compound  space group  functional  result
Y6Ir2Ga  Immm, orthorhombic  r2SCAN  mean Bader atomic volume of yttrium 20.7 Å3; mean Bader atomic volume of iridium 33.3 Å3; mean Bader atomic volume of gallium 39.5 Å3
LaIn6Sn  Cmmm, orthorhombic  r2SCAN  mean Bader atomic volume of lanthanum 24.2 Å3; mean Bader atomic volume of indium 27.1 Å3; mean Bader atomic volume of tin 29.3 Å3